Calculated properties

AlB4N5 in R3m, rhombohedral; r2SCAN-L; volume: 7 Å3/atom